First-principles data

When the (001) surface plane of orthorhombic NiAl in #59 (d_slab = 10.2 Å) is calculated with GGA-PBE, the surface energy is 1.22 J/m².
When the (11-20) surface plane of rhombohedral B2NP in #160 (d_slab = 7.2 Å) is calculated with HSE03, the electron affinity is 4.52 eV.
We ran GGA-PBEsol on a thin (010)-oriented layer of ordered Hf0.5Zr0.5O2 (thickness: approx. 10 Å, indexing: ordered cell, substitution: S for outermost O) and found that its electron affinity is 4.64 eV.
When cubic ordered SnAs0.75P0.25 in #221 is calculated with SevenNet-0 (machine-learned potential), the transverse speed of sound in a polycrystal is 2.089 km/s and the elastic Debye temperature is 239.4 K.
When the (101) surface plane of L10 PdPt in #123 (d_slab = 6.7 Å) is calculated with DFT-LDA, the density of states within about 0.2 eV of the Fermi level is 2.158 states/eV per atom.
When a thin (10-10)-oriented layer of Zr (~11 Å thick, outermost Zr replaced by Ti) is calculated with GGA-PBEsol, the work function is 4.05 eV.
When neutral V_Hf in trigonal ordered Hf0.5Zr0.5SeTe in #156 (24-atom host supercell) is calculated with r2SCAN+D3(BJ) (remark: doubtful: the cell, or its vacuum, may be too small for this result), the density of states within about 0.4 eV of the Fermi level is 0.202 states/eV per atom.
We ran MACE-MPA-0+D3(BJ) (machine-learned potential) on orthorhombic HfSnSi2O8 in #71 and found that its bulk modulus is 236 GPa.
When trigonal AlIn2Ga9Se3S9 in #157 is calculated with DFT-LDA, the mean electron effective mass is 0.15 electron masses.
We ran r²SCAN on TaTi2NbO8 in Pmmm and found that its formation energy is -3.12 eV per atom.
We ran WC on cubic Si4GeC3 in #215 (remark: doubtful: it includes the strain energy of another functional's geometry) and found that its formation energy is 0.18 eV per atom.
When the (110) surface plane of rock-salt RbH in #225 (d_slab = 10.5 Å) is calculated with revPBE+D3(BJ), the electron affinity is 0.35 eV.
We ran GGA-PBE on the (100) surface plane of tetragonal MoGeSi in #107 (d_slab = 8.2 Å) and found that its mean distance to the nearest neighbour is 2.599 Å, its distance between the film's outermost nuclei is 6.694 Å and its shortest distance between two atoms is 2.536 Å.
When tetragonal VCoPd3Ni3 in #115 is calculated with GGA-PBEsol, the density of states within about 0.4 eV of the Fermi level is 1.277 states/eV per atom, the spin polarisation near the Fermi level is -59.71 % and the largest spin moment on one atom is 1.933 μB.
We ran rev-vdW-DF2 on a freestanding sheet of monoclinic ordered MoS1.25Se0.25Te0.5 in #8 (layer count 1) and found that its formation energy is -0.71 eV per atom.
We ran GGA-PBEsol on neutral V_Ge in cubic Ge3N4 in #220 (28-atom host supercell) and found that its net spin moment of the cell is 4 μB.
We ran GGA-PBEsol on the (11-20) surface plane of hexagonal TaInSe2 in #187 (d_slab = 8.5 Å) and found that its mean distance to the nearest neighbour is 2.628 Å, its distance between the film's outermost nuclei is 7.245 Å and its shortest distance between two atoms is 2.444 Å.
We ran r2SCAN+D4 on a sheet of Bi5SbSeTe8 in Cm (2 layers) (remark: doubtful) and found that its electron affinity is 4.38 eV.
We ran SevenNet-l3i5 (machine-learned potential) on orthorhombic HfTiN in #31 (remark: without LO-TO splitting) and found that its highest zone-center phonon frequency is 476 cm⁻¹.
When Nb_Zn in β-brass (CuZn) in #221 (substitution level 1/16) is calculated with PET-OMAD-S (machine-learned potential), the substitution energy is 1.43 eV.
We ran SCAN on tetragonal ScTaO4 in #109 and found that its mean electron effective mass is 0.94 electron masses.
When the (001) surface plane of K2NiF4-type Ba2SnO4 (d_slab = 13.3 Å) is calculated with HSE06@PBE, the calculated band gap is 3.94 eV.
When the (100) surface plane of orthorhombic TiWO5 in #31 (d_slab = 9.5 Å) is calculated with GGA-PBE, the electron affinity is 5.34 eV.
When In_Si (site 1 of 5) in orthorhombic ordered CoNiSi3.5Ge0.5 in #42 (substitution level 1/14) is calculated with GGA-PBEsol (remark: doubtful: it includes the strain energy of another functional's geometry), the substitution energy is 1.64 eV.
We ran GGA-PBE on the (11-20) surface plane of rhombohedral PtCuAl4 in #166 (d_slab = 8.2 Å) (remark: doubtful: it includes the strain energy of another functional's geometry) and found that its surface energy is 1.43 J/m².
When monoclinic CdMnSe2 in #8 is calculated with r2SCAN+rVV10, the largest spin moment on one atom is 4.303 μB.
We ran GGA-PBEsol on B_C (5-fold site) in hexagonal HfC in #186 (substitution level 1/16) and found that its substitution energy is 1.94 eV.
When neutral Ar_i in trigonal Cd2SnS3 in #164 (24-atom cell, μi = μi(pure element)) is calculated with TPSS (remark: doubtful: it includes the strain energy of another functional's geometry), the formation energy is 4.08 eV.
We ran GGA-PBEsol on hexagonal MgPb2 in #187 and found that its lattice constant a is 3.454 Å and its lattice constant c is 15.90 Å.
When polydymite (Ni3S4) is calculated with GGA-PBEsol, the density of states within about 0.4 eV of the Fermi level is 0.606 states/eV per atom.
We ran GGA-PBEsol on neutral H_i in beta-Si3N4 (28-atom host supercell) and found that its largest shift of a host atom is 0.245 Å.
When Be_Al in trigonal GaAlNAs in #156 (-1% biaxial strain in the (0001) plane (indexed on the ordered cell), 1 in 9) is calculated with revTPSS, the density of states within about 0.4 eV of the Fermi level is 0.140 states/eV per atom.